Calculated properties

r2SCAN predicts that intermetallic Ni4Cu (space group I4/m) has a number of electrons in occupied 3d states per Ni atom of 8.8, an occupied Ni 3d band center relative to the Fermi level of -2.18 eV, a number of electrons in occupied 3d states per Cu atom of 9.7 and an occupied Cu 3d band center relative to the Fermi level of -3.10 eV. r2SCAN predicts that MnTiVSe2S2 (space group Cm) has a number of electrons in occupied 4p states per Se atom of 4.8, a band center ε_4p − E_VBM of occupied Se states of -3.23 eV, a number of electrons in occupied 3p states per S atom of 4.7 and a band center ε_3p − E_VBM of occupied S states of -3.81 eV. r2SCAN predicts that lanthanum ruthenium palladium nitride (La2RuPdN) (space group P4/mmm) has a number of electrons in occupied 4d states per Pd atom of 9.3, an occupied Pd 4d band center relative to the Fermi level of -2.84 eV, a number of electrons in occupied 2p states per N atom of 3.9 and an occupied N 2p band center relative to the Fermi level of -4.73 eV. r2SCAN+rVV10 gives K3NaTl2Cl6 (space group C2/m) a number of electrons in occupied 3p states per K atom of 6.0, a band center ε_3p − E_VBM of occupied K states of -11.89 eV, a number of electrons in occupied 6s states per Tl atom of 1.9, a band center ε_6s − E_VBM of occupied Tl states of -2.89 eV, a number of electrons in occupied 6p states per Tl atom of 0.8 and a number of electrons in occupied 3p states per Cl atom of 5.7.